We ran transition-state theory on r2SCAN+rVV10 on the reaction PH3 → PH2* + H* (with the H going to the surface's N or O, opening one of the surface's Si-N bonds) on amorphous Si2N2O (1.7 NH2/nm², 3.4 OH/nm², 3.4 NH/nm²) (lateral cell area 1.18 nm², under 10 Pa of gas) (remark: this method missed its lab check on sticking probabilities; its edge-sharing tetrahedra may be unusually reactive; one patch of a glass that a learned potential made; the product can fall back, so it assumes a further step that takes 1 s; the slab has a lower form) and found that its log10 of the net rate per site in s⁻¹, ignoring competing reactions (150 °C) is -18.4, its log10 of the net rate per site in s⁻¹, ignoring competing reactions (250 °C) is -15.1, its log10 of the net rate per site in s⁻¹, ignoring competing reactions (350 °C) is -14.3 and its log10 of the net rate per site in s⁻¹, ignoring competing reactions (450 °C) is -13.9.

We ran DFT (LDA) on wurtzite Ga0.75Sc0.25N doped with 12.5% Y on the cation sites (σ = 0, single SQS configuration, Ga30Sc12Y6N48) (remark: not checked against measurements) and found that its lattice constant a is 3.334 Å and its lattice constant c is 5.124 Å.

We ran PBEsol on HSE06 geometries on the boron-boron pair (B(Si)–B(Si)) in β-Si3N4 (space group #176) (charge -1, spin 1/2, about Cs symmetry, nucleus: Si with 4 N at 1.73 to 1.76 Å, 3.28 Å from the atom with the most spin, mean of 4 alike) (remark: the isotropic part lacks core polarization) and found that its isotropic ²⁹Si hyperfine coupling a is 3.39 MHz and its axial ²⁹Si hyperfine coupling b (A∥ = a + 2b) is -0.50 MHz.

When an O atom (bonded to 2 In and 1 Ga at 1.83 to 2.16 Å) in amorphous mixed oxide of indium, gallium and zinc in the atomic proportions 4:1:1 (defect-free, melt-quenched sample 3) is calculated with LAK on r2SCAN geometries (remark: such values missed their lab check; a learned potential made the glass), the quadrupole coupling C_Q of ¹⁷O is 4.07 MHz.

We ran hybrid DFT (HSE06) on TlCu4S3 (space group P4/mmm) (r2SCAN structure) and found that its product ρλ of resistivity and mean free path (constant mean free path, along a) is 21.6 ×10⁻¹⁶ Ω m², its product ρλ of resistivity and mean free path (constant mean free path, along c) is 97.8 ×10⁻¹⁶ Ω m² and its product ρλ of resistivity and mean free path (constant mean free path, from the conductivity's mean over directions) is 29.2 ×10⁻¹⁶ Ω m².

When interstitial Hf in HfSi (space group Pnma) is calculated with DFT (r2SCAN) (remark: this method missed its lab check on diffusion in compounds; its lowest form is Hf on Si's site plus Si interstitial; a lower path may exist), the migration barrier (along c) is 1.76 eV, the activation energy of diffusion, formation plus migration (along c, stoichiometric crystal at 300 °C) is 9.79 eV and the migration barrier counted from the lowest metastable state on its path (along c) is 0.36 eV.

We ran hybrid DFT (HSE06) on an N vacancy near the interface of Si3N4 on Si(111) (5.1 Å into the amorphous Si3N4 from interface 2, at a site bonded to 3 Si) (remark: one site in one model; one charge is only metastable; not converged with the cell's size; this method missed its lab check) and found that its transition level above valence band of Si (+1/0) is 1.84 eV, its transition level below conduction band of Si (+1/0) is -0.72 eV, its transition level above valence band of amorphous Si3N4 (+1/0) is 3.18 eV, its transition level below conduction band of amorphous Si3N4 (+1/0) is 1.26 eV, its transition level above valence band of Si (+1/-1) is 1.20 eV and its transition level below conduction band of Si (+1/-1) is -0.08 eV.

We ran DFT (r2SCAN) on an O atom (bonded to 1 Ga and 2 Zn; to 2 Ga and 1 Zn without the defect; 2.90 Å from the defect) at an O vacancy holding one H (charge +1; as H on metal; the missing O was bonded to 1 In, 1 Ga and 2 Zn; nearest metals Ga at 1.7 Å, In at 2.2 Å, Zn at 2.9 Å, Zn at 3.0 Å and Zn at 3.0 Å) in amorphous mixed oxide of indium, gallium and zinc in the atomic proportions 3:1:2 (remark: not checked against measurements; a learned potential made the glass; includes a lasting rearrangement of the glass; without the cell's charged background, about 0.2 eV higher per unit of positive charge; with the core hole its sign may differ) and found that its initial-state O 1s binding-energy shift (relative to its element's mean in the defect-free film) is -0.01 eV and its initial-state O 1s binding-energy shift (relative to the same atom without the defect) is -0.05 eV.